DFT results

[r2SCAN+rVV10] ordered Mg0.75Cd0.25Te (P-43m), substitutional Mo on the Cd site (MoCd), alloy with ordered site occupancies: QTAIM charge of the Mo atom with the defect in the +2 charge state = 0.96 e, QTAIM charge of the Mo atom with the defect in the +1 charge state = 0.93 e, QTAIM charge of the Mo atom with the defect in the -1 charge state = 0.53 e
[r2SCAN] tetragonal lead titanate (P4mm), Mo interstitial (Mo_{i}): QTAIM charge of the Mo atom with the defect in the +1 charge state = 1.27 e, QTAIM charge of the Mo atom with the defect in the 0 charge state = 1.09 e